## rock-salt LaP, Hᵢ, in the growth that favours it most
r2SCAN+rVV10 with HSE06 band edges results
formation energy (charge +1, Fermi level at VBM): 0.55 eV
formation energy (charge 0, Fermi level at VBM): 0.67 eV